Calculated properties

[r2SCAN+rVV10] C9H16B9NO (P-1): VB1–VB2 splitting = 0.00 eV
[r2SCAN+rVV10] MgGa₂Te₂Se₂ (P1): VB1–VB2 splitting = 0.12 eV
[r2SCAN+rVV10] CsKZrCl6 (P-31c): VB1–VB2 splitting = 0.00 eV
[r2SCAN] Pb₂YTaO₆ (C2/m): VB1–VB2 splitting = 0.79 eV
[r2SCAN] KSnO(PO₄) (Pna2₁): VB1–VB2 splitting = 0.00 eV
[r2SCAN+rVV10] C₁₁H₁₁N₃O₂ (P-1): VB1–VB2 splitting = 0.26 eV
[r2SCAN+rVV10] Se₂O₃F₂ (P-1): VB1–VB2 splitting = 0.12 eV
[r2SCAN+rVV10] Mg₃Si₂O₅(OH)₄ (P31m): VB1–VB2 splitting = 0.00 eV
[r2SCAN] Na2Li2P2S6 (C2/m): VB1–VB2 splitting = 0.25 eV
[r2SCAN+rVV10] Ta₃SBr₄Cl₃ (P3m1): VB1–VB2 splitting = 0.01 eV
[r2SCAN] Zr₃Pd₃Bi₄ (I-43d): VB1–VB2 splitting = 0.00 eV
[r2SCAN] BaTa₂O₆ (P4/mmm): VB1–VB2 splitting = 0.00 eV
[r2SCAN] Ba₃InB₉O₁₈ (P6₃/m): VB1–VB2 splitting = 0.00 eV
[r2SCAN] Ag3AsO4 (R3c): VB1–VB2 splitting = 0.10 eV
[r2SCAN+rVV10] RbLuSe₂ (R-3m): VB1–VB2 splitting = 0.00 eV
[r2SCAN] ordered ZnSiSb₀.₅As₁.₅ (C2): VB1–VB2 splitting = 0.04 eV